Compound & Space group & Case & Functional & Remark & Result \\
\hline
forsterite (Mg$_2$SiO$_4$) & - & Mn dopant on a Mg site (MnMg), site 4c at 0.22 0.25 0.49 & r2SCAN with HSE06 band edges & - & no. of unpaired electrons for defect charge +2 3; no. of unpaired electrons for defect charge +1 4; no. of unpaired electrons for defect charge 0 5 \\
TaRuSb & F-43m & Sb vacancy & r2SCAN with HSE06 band edges & further charges may be stable & no. of unpaired electrons for defect charge +1 0.00; no. of unpaired electrons for defect charge 0 1; no. of unpaired electrons for defect charge -1 2; no. of unpaired electrons for defect charge -2 1 \\